Relaxed structures from a DFT study of the reaction Si-CH3 + HBr → Si-Br + CH4 of one molecule with one Si-CH3 bond in organosilicate glass (SiCOH) with one methyl group to each Si (modelled as Si22C22O33H66)

They can include metastable forms, forms that only their symmetry keeps from distorting, and reference structures, such as a clean host or a free molecule. Many lattices were held, and may come from another functional. Learned potentials proposed many of the starting structures, and made any amorphous part.

A cell of the film with the gas or its products, at a minimum along the reaction's path (1 Br, 22 C, 67 H, 33 O and 22 Si atoms), relaxed in r2SCAN+rVV10:
145
Lattice="11.9226 0.101 -0.072 0.0994 11.7058 -0.0318 -0.0716 -0.0326 11.9666" pbc="T T T"
O 4.803 4.674 -0.029
O 0.887 1.44 0.189
O 2.403 3.617 0.158
O 6.326 0.174 0.328
Si 4.737 0.531 0.391
O 4.581 2.129 0.504
Si 3.908 3.584 0.782
Si 10.252 10.616 0.807
O 8.638 10.62 1.048
O 7.213 4.593 1.058
H 4.583 7.514 1.146
H 3.076 8.442 1.077
O 10.71 0.383 1.22
H 3.034 6.713 1.44
H 8.182 7.515 1.499
Si 0.025 1.293 1.561
H 8.515 2.03 1.581
H 0.428 5.591 1.557
C 3.596 7.637 1.608
Si 7.434 11.577 1.564
H 10.641 8.336 1.69
H 0.212 9.175 1.683
O 4.218 11.523 1.68
O 11.318 2.848 1.835
C 11.065 9.331 1.849
C 7.95 1.448 2.315
O 9.525 4.701 2.289
Si 7.987 5.203 2.338
C 7.883 7.038 2.435
C 3.913 3.924 2.586
C 0.306 5.341 2.617
H 7.114 2.068 2.657
H 6.856 7.346 2.652
O 6.533 10.764 2.67
H 1.53 11.357 2.707
Si 10.963 4.126 2.76
H 3.561 4.929 2.831
C 1.08 0.671 2.933
H 10.964 9.573 2.913
H 4.936 3.844 2.972
H 1.279 5.016 2.999
H 1.97 1.296 3.053
H 3.29 3.207 3.129
H 11.938 6.353 3.077
Si 4.954 11 3.052
H 8.606 1.267 3.174
H 8.521 7.431 3.236
Si 3.744 8.086 3.392
O 4.266 9.628 3.517
O 7.268 4.527 3.651
H 0.532 0.678 3.881
H 1.351 8.493 3.863
H 5.043 1.516 4.129
O 4.879 7.14 4.108
O 10.896 3.614 4.309
C 4.68 0.53 4.431
C 2.174 7.969 4.362
H 1.88 6.925 4.505
H 3.631 0.635 4.727
H 1.597 2.926 4.84
Si 7.41 4.785 5.236
H 11.667 7.651 5.215
H 5.251 0.226 5.314
H 9.922 7.374 5.437
H 2.299 8.413 5.357
H 2.263 4.425 5.548
H 6.435 9.323 5.548
O 6.816 6.216 5.641
Si 5.44 7.09 5.636
H 3.186 2.91 5.663
C 2.184 3.341 5.661
O 8.948 4.745 5.674
Si 10.335 3.892 5.807
C 10.861 7.615 5.95
H 0.264 11.293 5.982
H 9.457 1.618 6.117
H 2.022 11.153 6.094
Br 6.33 3.166 6.279
C 5.835 8.772 6.281
H 10.762 8.609 6.396
O 4.322 6.307 6.521
H 4.924 9.349 6.475
H 1.681 3.125 6.604
O 11.343 4.867 6.628
C 1.129 11.517 6.615
H 1.115 0.898 6.734
C 10.05 2.32 6.713
H 10.985 1.827 6.992
H 6.414 8.703 7.207
Si 11.165 6.359 7.263
H 3.866 1.279 7.494
H 9.492 2.526 7.633
O 1.13 9.072 7.973
H 4.946 11.628 8.047
Si 4.066 6.19 8.126
H 3.987 3.736 8.227
O 0.597 6.528 8.201
Si 0.979 10.664 8.239
H 8.418 11.299 8.192
H 2.364 4.441 8.265
O 9.895 6.336 8.292
C 4.347 0.85 8.38
C 3.39 4.564 8.618
O 3.063 7.393 8.556
H 5.121 1.55 8.715
Si 1.501 7.733 8.816
O 5.493 6.464 8.852
O 11.461 11.063 8.866
O 10.109 8.821 9.091
O 7.788 7.624 9.271
O 2.167 11.093 9.259
C 8.656 11.309 9.261
H 6.372 3.813 9.414
Si 9.385 7.394 9.415
H 5.41 9.559 9.516
H 8.663 0.649 9.603
Si 10.195 10.365 9.613
Si 3.129 0.531 9.722
H 11.371 3.036 9.695
H 3.389 4.494 9.711
H 7.805 10.887 9.807
H 0.413 4.418 9.852
Si 6.336 7.328 9.935
O 2.324 1.899 10.073
H 7.987 3.846 10.133
C 6.925 3.68 10.35
C 0.038 3.572 10.437
C 5.511 8.901 10.385
C 1.28 7.973 10.629
H 6.807 2.642 10.682
H 4.506 8.727 10.78
H 0.275 8.295 10.909
H 1.979 8.751 10.956
O 3.999 11.681 11.014
H 11.287 4.06 11.137
C 9.815 6.774 11.097
H 6.085 9.443 11.146
Si 1.394 2.604 11.208
H 10.891 6.608 11.195
H 1.523 7.054 11.176
O 10.479 10.289 11.212
H 9.308 5.827 11.308
O 6.552 6.399 11.257
Si 6.324 4.837 11.65
H 9.508 7.493 11.861

A cell of the film after the reaction, with the volatile product taken out (1 Br, 21 C, 63 H, 33 O and 22 Si atoms), relaxed in r2SCAN+rVV10:
140
Lattice="11.9226 0.101 -0.072 0.0994 11.7058 -0.0318 -0.0716 -0.0326 11.9666" pbc="T T T"
O 4.779 4.685 -0.015
O 0.91 1.421 0.219
O 2.376 3.631 0.163
O 6.311 0.198 0.384
Si 4.721 0.549 0.443
O 4.551 2.147 0.538
Si 3.876 3.604 0.799
Si 10.221 10.601 0.808
O 7.191 4.574 1.073
H 3.154 8.564 1.096
O 8.612 10.618 1.085
O 10.697 0.37 1.184
H 4.671 7.652 1.163
H 3.129 6.824 1.405
H 0.36 5.594 1.481
H 8.209 7.482 1.46
Si 0.004 1.278 1.563
H 8.516 2.032 1.62
C 3.675 7.749 1.611
Si 7.422 11.586 1.612
H 10.629 8.328 1.7
H 0.194 9.176 1.678
O 4.202 11.557 1.74
O 11.288 2.836 1.808
C 11.05 9.327 1.851
O 9.502 4.674 2.31
Si 7.971 5.195 2.343
C 7.964 1.447 2.361
C 7.897 7.033 2.405
C 0.282 5.344 2.545
C 3.87 3.968 2.602
H 6.875 7.365 2.611
H 7.139 2.069 2.727
Si 10.96 4.118 2.737
O 6.514 10.785 2.723
H 3.546 4.989 2.82
H 1.512 11.374 2.759
H 1.272 5.03 2.887
H 10.954 9.571 2.916
C 1.007 0.668 2.98
H 4.887 3.868 2.997
H 11.927 6.354 3.015
Si 4.942 11.053 3.116
H 1.857 1.332 3.168
H 8.638 1.254 3.204
H 3.222 3.28 3.156
H 8.538 7.431 3.201
Si 3.782 8.141 3.414
O 4.229 9.701 3.61
O 7.239 4.549 3.665
H 1.367 8.412 3.83
H 0.401 0.634 3.891
O 4.954 7.223 4.107
H 5.101 1.577 4.163
O 10.951 3.615 4.291
C 2.2 7.923 4.346
C 4.698 0.609 4.474
H 1.954 6.864 4.471
H 3.651 0.758 4.758
Si 7.433 4.821 5.242
H 11.68 7.612 5.173
H 2.279 8.364 5.348
H 5.248 0.298 5.367
H 9.932 7.377 5.417
O 8.984 4.75 5.63
O 6.878 6.271 5.643
Si 5.506 7.153 5.637
H 6.51 9.383 5.588
Si 10.364 3.89 5.781
C 10.881 7.601 5.917
H 0.288 11.386 6.041
H 9.475 1.617 6.075
H 2.042 11.219 6.16
Br 6.343 3.242 6.336
C 5.9 8.824 6.308
H 10.809 8.602 6.355
O 4.374 6.366 6.497
H 4.987 9.399 6.497
O 11.374 4.857 6.611
C 10.052 2.321 6.684
C 1.15 11.574 6.689
H 1.148 0.95 6.854
H 10.978 1.829 6.991
Si 11.173 6.351 7.239
H 6.47 8.743 7.239
H 3.883 1.233 7.532
H 9.469 2.532 7.586
H 2.381 4.396 7.906
O 1.143 9.081 7.979
Si 4.057 6.175 8.082
H 4.958 11.588 8.105
H 4.004 3.723 8.152
O 9.887 6.323 8.246
O 0.586 6.535 8.198
H 8.439 11.319 8.156
Si 0.983 10.665 8.283
C 4.357 0.812 8.425
C 3.329 4.534 8.436
O 3.06 7.374 8.538
H 5.129 1.514 8.758
Si 1.504 7.729 8.81
O 5.457 6.386 8.88
O 11.457 11.039 8.902
O 10.073 8.805 9.066
O 7.764 7.569 9.238
C 8.647 11.306 9.231
O 2.161 11.075 9.323
H 6.323 3.756 9.446
Si 9.366 7.366 9.379
H 3.136 4.443 9.51
H 5.388 9.505 9.48
H 8.653 0.639 9.597
Si 10.167 10.34 9.609
H 11.355 2.951 9.715
H 7.778 10.881 9.745
Si 3.133 0.512 9.768
H 0.39 4.339 9.808
Si 6.319 7.279 9.924
O 2.34 1.89 10.101
H 7.948 3.805 10.14
C 0.02 3.516 10.429
C 6.889 3.64 10.375
C 5.503 8.863 10.36
C 1.283 7.958 10.625
H 6.78 2.608 10.729
H 4.504 8.696 10.772
H 0.277 8.28 10.903
H 1.983 8.73 10.963
H 11.269 4.032 11.115
H 10.891 6.557 11.125
C 9.815 6.738 11.053
H 6.088 9.417 11.102
O 3.996 11.672 11.069
Si 1.389 2.587 11.224
H 1.519 7.033 11.165
O 10.412 10.244 11.213
H 9.3 5.798 11.273
O 6.56 6.373 11.257
Si 6.304 4.818 11.663
H 9.537 7.46 11.825

A cell of the film after the gas was taken out (22 C, 66 H, 33 O and 22 Si atoms), relaxed in r2SCAN+rVV10:
143
Lattice="11.9226 0.101 -0.072 0.0994 11.7058 -0.0318 -0.0716 -0.0326 11.9666" pbc="T T T"
O 2.208 3.65 0.091
O 0.758 1.434 0.227
O 6.141 0.214 0.366
Si 4.56 0.602 0.442
O 4.415 2.207 0.464
Si 3.701 3.645 0.741
Si 10.054 10.595 0.804
O 7.013 4.623 1.041
H 2.967 8.828 1.111
O 8.443 10.634 1.073
O 10.543 0.364 1.162
H 4.567 8.071 1.167
H 3.118 7.076 1.33
Si 11.761 1.382 1.488
H 8.385 2.058 1.508
H 8.086 7.495 1.489
H 0.299 5.537 1.632
C 3.558 8.042 1.596
H 11.937 9.268 1.621
Si 7.269 11.627 1.587
H 10.445 8.327 1.71
O 11.113 2.834 1.804
O 4.057 11.692 1.787
C 10.869 9.324 1.86
C 7.833 1.505 2.274
O 9.317 4.672 2.288
Si 7.786 5.204 2.34
C 7.733 7.041 2.418
C 3.665 4.007 2.545
H 7.018 2.15 2.62
H 6.707 7.382 2.59
H 3.284 5.013 2.744
C 0.095 5.306 2.683
O 6.368 10.877 2.738
H 1.371 11.391 2.748
Si 10.746 4.086 2.764
H 4.685 3.966 2.944
H 10.769 9.572 2.923
C 0.83 0.667 2.984
H 8.514 1.341 3.117
H 3.047 3.291 3.097
H 1.036 4.997 3.148
H 11.682 6.326 3.102
H 1.654 1.352 3.207
H 8.346 7.422 3.243
Si 4.812 11.199 3.159
Si 3.62 8.334 3.42
O 7.042 4.534 3.635
O 4.068 9.885 3.709
H 0.206 0.592 3.88
H 1.207 8.641 3.864
H 5.093 1.733 4.139
O 4.772 7.37 4.074
O 10.671 3.525 4.297
H 1.745 7.014 4.324
C 2.026 8.072 4.318
C 4.644 0.797 4.486
H 3.608 1.007 4.773
H 11.493 7.606 5.142
Si 7.175 4.814 5.235
H 5.181 0.478 5.386
H 9.744 7.354 5.37
H 2.119 8.394 5.362
O 6.723 6.344 5.531
O 8.739 4.727 5.636
Si 5.361 7.223 5.586
H 6.34 9.455 5.604
Si 10.105 3.863 5.785
H 5.126 3.614 5.894
C 10.687 7.582 5.879
H 6.558 2.578 6.054
H 0.132 11.399 6.054
H 9.154 1.626 6.162
C 6.18 3.597 6.188
H 1.889 11.265 6.173
H 10.605 8.578 6.324
C 5.748 8.871 6.318
O 4.239 6.388 6.429
H 4.836 9.435 6.543
O 11.155 4.827 6.574
C 9.789 2.315 6.73
C 0.988 11.589 6.708
H 0.962 0.964 6.9
H 10.707 1.786 6.994
Si 10.983 6.328 7.195
H 6.339 8.763 7.233
H 6.24 3.841 7.254
H 3.744 1.202 7.555
H 9.267 2.56 7.662
H 2.244 4.384 7.799
Si 3.905 6.179 8.007
O 0.966 9.066 7.955
H 3.867 3.713 8.054
O 0.418 6.509 8.124
H 4.823 11.568 8.146
O 9.718 6.318 8.229
H 8.291 11.32 8.159
C 3.189 4.522 8.336
Si 0.827 10.648 8.284
C 4.211 0.79 8.456
O 2.888 7.356 8.468
H 4.973 1.501 8.793
O 5.295 6.381 8.828
Si 1.331 7.697 8.756
O 11.308 11.028 8.916
O 9.914 8.8 9.051
O 7.594 7.585 9.191
C 8.497 11.302 9.235
O 2.018 11.031 9.323
H 2.985 4.42 9.408
Si 9.193 7.365 9.355
H 5.186 9.506 9.367
H 6.016 3.709 9.487
H 8.506 0.633 9.606
Si 10.013 10.328 9.61
H 11.152 2.905 9.713
H 0.188 4.292 9.75
H 7.625 10.877 9.743
Si 2.965 0.488 9.779
Si 6.143 7.302 9.865
H 7.699 3.908 10.004
O 2.146 1.862 10.07
C 11.749 3.588 10.327
C 5.306 8.886 10.261
C 6.685 3.679 10.352
C 1.124 7.887 10.576
H 4.308 8.714 10.674
H 6.683 2.661 10.757
H 0.124 8.216 10.869
H 1.835 8.643 10.928
C 9.618 6.734 11.034
H 5.88 9.463 10.994
H 11.089 4.025 11.084
H 10.694 6.56 11.124
H 1.351 6.948 11.094
O 3.799 11.678 11.109
Si 1.211 2.58 11.194
H 9.106 5.79 11.246
O 6.378 6.424 11.217
O 10.248 10.216 11.214
Si 6.122 4.874 11.64
H 9.323 7.452 11.804
O 4.522 4.721 11.922

A cell of the film with the gas or its products, at a minimum along the reaction's path (1 Br, 22 C, 67 H, 33 O and 22 Si atoms), relaxed in r2SCAN+rVV10:
145
Lattice="11.0894 -0.0019 -0.0105 -0.0254 12.0279 0.3979 -0.02 0.3939 12.4046" pbc="T T T"
H 0.678 1.854 0.098
Si 4.503 3.509 0.145
C 0.532 2.937 0.158
H 5.342 1.214 0.271
H 10.563 3.119 0.345
O 5.089 5.003 0.429
C 5.74 2.203 0.527
Si 6.237 8.966 0.944
C 4.641 9.92 0.923
O 3.184 3.317 1.078
O 5.987 7.346 1.059
H 3.809 9.359 1.353
Si 1.63 3.608 1.464
Si 1.997 6.708 1.542
H 4.746 10.848 1.495
H 5.999 2.19 1.589
Si 5.082 6.123 1.616
O 1.378 5.207 1.662
H 10.494 0.183 1.86
O 3.577 6.668 1.881
H 9.061 7.072 1.917
H 9.414 2.512 2.181
H 9.461 4.283 2.162
O 7.148 9.392 2.238
H 0.593 10.938 2.179
H 7.91 3.432 2.281
H 0.071 7.946 2.426
H 7.521 0.23 2.595
C 8.956 3.416 2.6
H 1.574 8.855 2.582
C 1.131 7.859 2.675
H 0.905 0.343 2.797
O 1.341 2.874 2.882
C 8.69 7.074 2.944
C 0.122 11.66 2.855
H 7.9 6.329 3.015
H 6.568 4.844 3.183
C 5.613 5.369 3.211
Si 8.082 8.747 3.399
H 6.186 0.922 3.533
H 4.843 4.636 3.482
C 6.987 0.177 3.551
H 9.506 6.751 3.596
O 9.366 9.703 3.632
H 1.207 7.553 3.723
H 5.661 6.105 4.021
H 6.496 11.219 4.013
Si 10.379 10.806 4.249
Si 9.14 3.39 4.435
Br 4.092 9.393 4.355
H 2.687 9.667 4.369
H 4.157 0.376 4.499
Si 1.162 2.985 4.495
H 2.144 5.237 4.741
O 10.715 3.358 4.827
O 7.166 8.708 4.757
Si 8.116 0.529 4.96
O 1.482 1.514 5.112
O 8.367 2.123 5.069
H 3.335 3.98 5.104
O 8.488 4.708 5.114
C 2.282 4.26 5.218
O 0.389 10.076 5.222
O 9.539 11.841 5.176
C 4.179 0.769 5.519
H 4.623 1.771 5.489
H 10.476 7.152 5.547
Si 2.479 0.836 6.208
H 0.086 5.652 6.196
H 1.888 7.865 6.179
H 2.091 4.369 6.291
Si 7.341 8.319 6.326
Si 8.747 5.615 6.434
C 10.409 6.413 6.352
O 7.549 6.715 6.474
H 4.827 12.16 6.498
O 8.699 9.057 6.84
Si 0.959 10.082 6.756
O 7.428 12.067 6.761
C 1.958 8.553 7.027
O 1.895 11.386 6.97
H 5.047 8.127 7.122
H 5.56 9.825 7.138
H 3.009 8.819 7.157
H 10.649 6.92 7.288
C 5.883 8.799 7.334
O 2.491 1.733 7.563
O 8.615 4.673 7.753
H 3.456 5.75 7.778
O 10.83 10.183 7.825
H 4.562 4.376 7.896
H 1.618 8.028 7.921
Si 9.368 9.615 8.2
O 8.699 1.354 8.304
H 5.555 1.171 8.44
H 6.131 8.708 8.399
Si 7.685 12.142 8.364
C 4.109 5.196 8.464
C 6.099 0.307 8.84
O 0.165 1.733 8.812
H 4.913 5.867 8.779
O 8.43 10.766 8.835
Si 1.758 1.958 8.995
H 5.434 11.452 9.125
H 3.818 8.117 9.259
O 9.459 8.432 9.298
Si 9.768 1.797 9.446
O 2.01 3.511 9.41
Si 8.885 4.754 9.354
O 10.049 5.867 9.606
H 6.249 0.477 9.912
O 9.432 3.323 9.88
Si 3.149 4.556 9.9
H 6.998 6.199 10.018
O 0.781 7.722 10.034
H 6.547 4.489 10.063
C 2.457 0.785 10.238
Si 10.29 7.359 10.19
H 3.542 0.907 10.317
C 7.355 5.196 10.279
C 3.562 8.34 10.297
H 2.223 11.782 10.328
H 3.364 9.414 10.374
O 2.411 5.755 10.715
C 9.63 0.689 10.917
Si 2.126 7.348 10.871
H 4.435 8.106 10.919
H 6.671 9.323 10.913
O 4.114 3.787 10.967
H 9.709 11.668 11.021
H 2.031 0.932 11.236
H 8.652 0.804 11.401
H 7.525 5.179 11.361
H 0.744 3.76 11.583
H 10.392 0.911 11.667
H 7.149 10.842 11.659
H 8.189 9.435 11.808
C 7.148 9.756 11.799
C 9.776 7.393 11.955
H 8.695 7.256 12.057
H 4.357 10.58 12.298
H 6.64 2.752 12.357
O 1.8 7.654 12.429
H 10.06 8.329 12.444
H 10.274 6.574 12.487

A cell of the film with the gas or its products, at a minimum along the reaction's path (1 Br, 22 C, 67 H, 33 O and 22 Si atoms), relaxed in r2SCAN+rVV10:
145
Lattice="11.0894 -0.0019 -0.0105 -0.0254 12.0279 0.3979 -0.02 0.3939 12.4046" pbc="T T T"
H 0.699 1.829 0.113
Si 4.508 3.506 0.147
H 5.252 1.173 0.209
C 0.532 2.909 0.17
H 10.561 3.071 0.365
C 5.689 2.139 0.488
O 5.171 4.957 0.48
C 4.627 9.934 0.935
Si 6.217 8.97 0.951
O 3.181 3.353 1.074
O 5.97 7.351 1.059
H 3.77 9.335 1.254
H 5.95 2.09 1.548
Si 1.623 3.603 1.471
Si 5.074 6.12 1.619
Si 1.951 6.696 1.556
H 4.691 10.799 1.603
O 1.331 5.195 1.681
H 10.497 0.136 1.843
O 3.548 6.632 1.787
H 9.139 7.108 1.942
H 9.282 2.516 2.132
H 9.424 4.282 2.124
H 0.6 10.889 2.219
H 7.832 3.515 2.267
O 7.127 9.382 2.256
H 0.097 7.976 2.523
H 7.452 0.197 2.591
C 8.882 3.439 2.567
H 1.641 8.807 2.726
H 0.897 0.323 2.795
C 1.153 7.828 2.756
O 1.361 2.854 2.887
H 7.889 6.339 2.914
C 8.693 7.072 2.938
C 0.118 11.631 2.864
H 6.513 4.928 3.306
C 5.557 5.451 3.268
Si 8.082 8.739 3.396
H 6.129 0.916 3.526
C 6.927 0.168 3.553
H 4.778 4.733 3.553
H 9.455 6.711 3.632
O 9.346 9.701 3.659
H 1.223 7.461 3.785
H 5.572 6.23 4.038
H 6.427 11.216 4.036
Br 4.021 9.235 4.31
Si 10.36 10.814 4.269
Si 9.095 3.396 4.399
H 5.461 9.048 4.44
H 4.076 0.221 4.514
Si 1.131 2.975 4.493
H 2.114 5.229 4.742
O 10.672 3.344 4.772
O 7.142 8.687 4.761
Si 8.071 0.542 4.946
O 8.305 2.14 5.036
O 1.435 1.513 5.135
O 8.469 4.72 5.092
O 9.498 11.871 5.149
H 3.284 3.968 5.151
C 2.231 4.258 5.235
H 4.561 1.711 5.349
O 0.33 10.093 5.276
C 4.126 0.714 5.489
H 10.444 7.188 5.572
H 0.071 5.661 6.129
Si 2.447 0.836 6.219
H 1.875 7.897 6.192
H 2.016 4.381 6.302
C 10.397 6.41 6.342
Si 7.333 8.303 6.348
Si 8.741 5.601 6.426
O 7.541 6.704 6.491
H 4.794 12.17 6.51
O 8.684 9.059 6.835
Si 0.93 10.092 6.791
O 7.402 12.079 6.755
O 1.842 11.41 7.032
H 5.022 8.13 7.116
C 1.938 8.57 7.051
H 5.552 9.825 7.13
H 2.987 8.843 7.18
H 10.66 6.871 7.296
C 5.863 8.795 7.331
O 2.515 1.766 7.553
O 8.615 4.64 7.729
H 3.421 5.834 7.802
H 4.571 4.497 7.918
H 1.602 8.033 7.94
O 10.803 10.172 7.872
Si 9.335 9.608 8.213
O 8.739 1.332 8.272
H 6.102 8.708 8.398
Si 7.679 12.153 8.355
H 5.585 1.248 8.454
C 4.087 5.298 8.488
C 6.107 0.367 8.845
O 0.192 1.765 8.802
H 4.867 5.991 8.815
O 8.38 10.755 8.83
Si 1.784 2.002 8.986
H 5.415 11.532 9.129
Si 8.862 4.727 9.335
H 3.746 8.217 9.331
O 9.39 8.414 9.301
Si 9.791 1.788 9.426
O 2.021 3.56 9.395
O 10.012 5.853 9.593
H 6.269 0.525 9.917
O 9.416 3.303 9.872
Si 3.137 4.618 9.912
H 6.513 4.458 10.008
H 6.968 6.168 9.976
O 0.715 7.725 10.046
C 2.491 0.844 10.238
C 7.319 5.162 10.238
Si 10.229 7.343 10.191
H 3.577 0.966 10.304
H 2.254 11.838 10.34
C 3.476 8.409 10.371
H 3.253 9.476 10.473
O 2.382 5.793 10.749
C 9.665 0.664 10.886
Si 2.052 7.378 10.909
H 6.65 9.352 10.924
O 4.111 3.845 10.968
H 4.346 8.18 10.998
H 9.756 11.647 10.979
H 2.075 1.004 11.237
H 7.473 5.142 11.322
H 8.686 0.763 11.368
H 10.425 0.886 11.638
H 0.729 3.736 11.593
H 7.149 10.855 11.686
H 8.172 9.431 11.814
C 7.135 9.767 11.814
C 9.703 7.358 11.953
H 8.622 7.218 12.055
H 6.593 2.668 12.32
H 4.407 10.696 12.327
H 9.987 8.291 12.45
H 10.205 6.537 12.479
O 1.679 7.665 12.461

A cell of the film with the gas or its products, at a minimum along the reaction's path (1 Br, 22 C, 67 H, 33 O and 22 Si atoms), relaxed in r2SCAN+rVV10:
145
Lattice="11.0894 -0.0019 -0.0105 -0.0254 12.0279 0.3979 -0.02 0.3939 12.4046" pbc="T T T"
H 4.767 0.972 0.181
H 6.301 1.861 0.24
Si 4.398 3.385 0.365
C 5.29 1.807 0.66
O 2.909 3.346 1.018
O 5.224 4.619 1.031
H 3.833 9.345 0.995
Si 6.209 8.687 1.105
Si 1.347 3.753 1.211
O 1.223 5.369 1.412
Si 2.09 6.751 1.403
O 6.044 7.077 1.372
C 4.684 9.596 1.639
H 4.842 10.678 1.584
H 11.048 11.798 1.578
H 5.379 1.588 1.726
H 8.89 2.674 2.046
Si 5.089 5.921 2
O 3.554 6.439 2.012
H 0.377 8.445 1.961
O 7.481 9.207 1.996
H 9.603 6.932 2.093
H 9.256 4.401 2.155
H 7.575 3.84 2.272
H 0.921 0.636 2.424
C 1.282 8.043 2.422
H 1.269 10.974 2.442
O 0.8 3.004 2.546
C 8.611 3.61 2.546
H 1.982 8.871 2.566
C 0.458 11.7 2.558
H 4.416 9.352 2.673
H 8.184 6.322 2.948
C 9.021 7.018 3.013
H 6.655 11.626 3.134
Si 8.409 8.732 3.242
O 9.677 9.736 3.328
H 1.014 7.677 3.417
O 9.226 0.187 3.706
H 5.644 0.639 3.724
C 5.514 5.521 3.744
H 9.661 6.704 3.842
Si 10.358 11.12 3.817
H 6.576 5.387 3.944
H 5.01 4.598 4.055
H 2.702 4.692 4.112
Si 0.825 3.153 4.165
C 6.392 11.897 4.161
H 1.198 5.589 4.319
Si 8.818 3.352 4.362
H 5.161 6.323 4.404
Si 7.921 0.496 4.631
C 1.73 4.683 4.618
O 7.516 8.853 4.609
H 5.97 11.005 4.631
O 10.39 3.093 4.707
O 1.629 1.874 4.784
O 7.879 2.104 4.814
H 4.243 0.335 5.265
O 8.307 4.585 5.274
O -0.009 10.858 5.259
H 1.91 4.727 5.692
H 10.722 6.466 5.666
Br 2.81 9.74 5.715
H 4.638 1.967 5.849
C 4.057 1.061 6.056
H 2.712 6.729 6.147
Si 2.267 1.424 6.207
Si 7.616 8.43 6.175
O 7.602 6.818 6.322
Si 8.595 5.551 6.54
Si 0.975 10.708 6.498
O 8.059 11.874 6.514
C 10.381 5.993 6.591
H 10.969 5.081 6.741
O 9.067 8.938 6.724
H 5.292 8.518 6.89
H 5.985 10.146 6.904
H 4.423 0.628 6.992
C 6.191 9.096 7.126
O 1.429 12.121 7.124
C 2.568 6.798 7.224
O 2.045 2.593 7.315
H 10.62 6.669 7.41
H 1.822 7.56 7.441
H 4.291 4.592 7.509
H 2.221 5.843 7.62
H 3.514 7.072 7.695
O 0.273 9.824 7.658
O 8.157 4.832 7.934
O 9.24 1.316 8.035
Si 9.825 9.439 8.053
Si 8.27 12.059 8.113
H 6.214 1.174 8.225
H 6.37 8.998 8.204
H 5.557 5.465 8.376
H 5.438 3.718 8.532
C 4.847 4.638 8.45
O 9.047 10.725 8.653
Si 1.773 2.646 8.925
H 3.195 9.101 8.935
H 5.97 11.455 8.867
C 6.665 12.289 8.996
O 0.187 2.536 9.154
O 9.834 8.289 9.175
H 2.377 0.306 9.394
Si 9.798 1.962 9.429
O 2.258 4.098 9.469
Si 8.572 4.774 9.507
H 6.859 0.4 9.671
H 3.761 1.381 9.667
O 9.912 5.684 9.708
C 2.675 1.283 9.789
O 8.87 3.219 9.874
Si 3.681 4.791 9.873
O 0.952 7.15 10.042
C 2.977 9.151 10.006
H 2.188 9.899 10.146
Si 10.433 7.147 10.177
O 3.428 6.33 10.326
H 6.92 6.387 10.408
H 3.87 9.509 10.526
H 6.409 4.713 10.67
C 7.272 5.379 10.654
Si 2.395 7.536 10.671
C 9.799 0.695 10.778
H 2.466 1.297 10.865
H 5.952 8.716 11.083
H 10.617 12.033 11.057
O 4.264 3.99 11.164
H 8.863 12.115 11.179
H 0.535 4.205 11.29
H 6.311 10.412 11.44
H 7.608 9.215 11.465
H 7.667 5.407 11.677
C 6.555 9.379 11.714
H 9.879 1.173 11.758
C 9.915 7.501 11.904
H 0.48 2.575 11.969
H 8.831 7.435 12.032
C 0.305 3.632 12.192
H 10.235 8.498 12.225
O 2.241 7.678 12.283
H 10.328 3.754 12.397
H 10.376 6.764 12.571
